Computed values

| Formula | Space group | Method | Mean Ta-site bond distance (CN = 12) [Å] |
|---|---|---|---|
| RuTa3 | P21/m | r2SCAN meta-GGA | 2.940 |
| Ti6TaAl5 | P2/m | r2SCAN meta-GGA | 2.856 |